DFT results

## single Cu adatom at an A step (with a square microfacet) of Au(111)
r²SCAN+rVV10 results
adsorption energy difference between the foot of the step and the terrace (step minus terrace, negative if the step is favored): -0.803 eV

## Ir diffusion along the Σ5 (210)[001] symmetric tilt grain boundary in fcc Rh
GGA-PBEsol results
remark: the same calculation in r2SCAN missed its lab check
energy penalty for substitutional occupancy by Ir relative to its most stable state there: 0.00 eV
energy of the Ir_Rh–V_Rh pair relative to the most stable Ir state there: 1.24 eV
E(Ir interstitial or interstitialcy) − E(most stable Ir state there): 1.26 eV

## amorphous multicomponent oxide with In, Ga and Zn cations in a mole ratio of 1:3:6, Ga atom (bonded to 4 O; 2.89 Å from the defect) at interstitial H (charge -1; as H on metal; nearest metals Zn at 1.6 Å, Zn at 1.9 Å, Zn at 2.7 Å, Ga at 2.9 Å and Zn at 3.3 Å)
r²SCAN results
remark: not checked against measurements; a learned potential made the glass; usually not the lowest form at this charge; includes a lasting rearrangement of the glass; without the cell's charged background, about 0.2 eV higher per unit of positive charge; with the core hole its sign may differ
initial-state Ga 1s core-level binding energy shift relative to the Ga average in the defect-free film: 0.14 eV
initial-state chemical shift of the Ga 1s XPS binding energy from the same atom's defect-free value: -0.01 eV

## O2 on an initially clean (110) surface of GaP, molecular adsorption, coverage 0.80 nm⁻²
ωB97M-V//r²SCAN+rVV10 results
remark: the same calculation in r2SCAN+rVV10 missed its lab check; at best metastable, as a reacted form is lower in r2SCAN+rVV10
ΔE_ads (negative means binding): -0.81 eV

## HfZrO4 in Pc, La on Zr's site next to Ti on Hf's site, polar orthorhombic phase, Hf and Zr in alternate (001) planes, charge -2, spin 1/2, about C1 symmetry, nucleus: Ti with 7 O at 1.92 to 2.48 Å, part of the defect and with the most spin
HSE06 results
remark: transition-metal guests' couplings missed their lab check; much of the isotropic part may be the PAW potential's error; the orbital term is left out, and may be large
isotropic hyperfine parameter a for ⁴⁷Ti: 46.9 MHz

## a-SiO2 (4.1 OH/nm²), reaction O-H* + O-Y(MeCp)2* → (O)2Y(MeCp)* + MeCpH (later ligand exchange; following O-H* + Y(MeCp)3 → O-Y(MeCp)2* + MeCpH; the grafted Y is bonded to one O and one OH of the surface), 1.45 nm² supercell
HSE06-D3(BJ)//r²SCAN+rVV10 with a ωB97M-V cluster correction results
remark: r2SCAN+rVV10 missed its lab check on barriers; one patch of a glass that a learned potential made; the path ends above the lowest product, and the step's own rise may be far lower
overall kinetic barrier (largest E_later − E_earlier over all pairs of states, counting desorption): 1.99 eV

## W (tungsten) in Im-3m, cubic, ordered alloy with Au substituting for 1 of 16 W atoms, W15Au cell in Pm-3m, no net charge, uniaxial-stress tension in [100], other stress components zero
r²SCAN results
interatomic distance for the most elongated W–W neighbor pair under 20% tensile strain: 3.859 Å

## a rearranged form of bare monoclinic ZrO2(001), after replacing 2.8 O per nm² by S, 1.07 nm² cell
r²SCAN+rVV10 results
mean Bader charge before modification of surface Zr bonded to 1 S of the added atoms: 2.61 e
⟨q_Bader⟩ after modification, surface Zr coordinated by 1 added S: 2.53 e
starting mean length of the surviving Zr–O back bonds at surface Zr to which 1 added S will be bonded: 2.116 Å
avg. Zr-O back bond length, modified surface, intact bonds, surface Zr with 1 added S: 2.146 Å